* SiO2 on Si(001) (model 3), Si dangling bond (backed by three Si, a centre of the Pb family) with N in place of the Si near the interface, 0.9 Å into the Si from interface 1: HISS (remark: one site in one model; shallow levels aren't counted) stable charge across the gap of Si 0.00 e